Calculated properties

When a surface Ga atom (bonded to 3 O, and to C of the adsorbate; 0.3 Å above the adsorbate-free surface's top heavy atom) beside reacted AlMe2(OiPr) (split into C4H10AlO (on Ga and O) and CH3 (on Ga)) on clean (010) surface of β-Ga$_2$O$_3$ (coverage 0.73 per nm²) is calculated with r2SCAN ΔSCF on r2SCAN+rVV10 geometries (remark: its lab check passed, but had no case like this; the surface is metastable, as it has a lower form; its calibration, in a metal, may not carry over; other products may be lower), the Ga 2p3/2 binding energy (referenced to the vacuum level of the adsorbate-free surface, calibrated to one measured line) is 1123.10 eV. When a surface Ga atom (bonded to 4 O, and to F of the adsorbate; 1.1 Å below the adsorbate-free surface's top heavy atom) beside the adsorbed product of the step O-H* + O-MoF5* → (O)2MoF4* + HF (earlier: MoF6 binds at O-H and loses F as HF) on amorphous InGaZnO$_4$ surface with OH at an areal density of 6.9 nm⁻² (coverage 0.86 per nm²) is calculated with r2SCAN ΔSCF on r2SCAN+rVV10 geometries (remark: its lab check passed, but had no case like this; one small patch, and a learned potential made the glass; the surface is metastable, as it has a lower form; its calibration, in a metal, may not carry over; the product may have lower forms), the Ga 2p3/2 binding energy (referenced to the vacuum level of the adsorbate-free surface, calibrated to one measured line) is 1122.55 eV.